* hydroxylated m-HfO2(001) at a bridging OH coverage of 7.6 nm⁻², surface Hf atom (bonded to 6 O, and to N of the adsorbate; 1.2 Å below the adsorbate-free surface's top heavy atom) beside intact adsorbed NF3, surface concentration Γ = 0.95 nm⁻²: r2SCAN+rVV10 (remark: at best metastable, as a reacted form is lower) shortest bond length Hf-O 1.97 Å, longest bond length Hf-O 2.21 Å, bond length Hf-N (to the adsorbate) 2.81 Å